{"formula": "CeHTe", "sg": "P-6m2", "xc": "DFT-r2SCAN", "separation of the two highest valence bands in the VBM spin channel [eV]": 0.00}
{"formula": "RbAgFeCl5", "sg": "C2/c", "xc": "r2SCAN+U+rVV10", "separation of the two highest valence bands in the VBM spin channel [eV]": 0.03}
{"formula": "K2InTiBr6", "sg": "P-1", "xc": "r2SCAN+U+rVV10", "separation of the two highest valence bands in the VBM spin channel [eV]": 0.06}
{"formula": "BaFeN2", "sg": "Cmce", "xc": "DFT-r2SCAN", "separation of the two highest valence bands in the VBM spin channel [eV]": 0.04}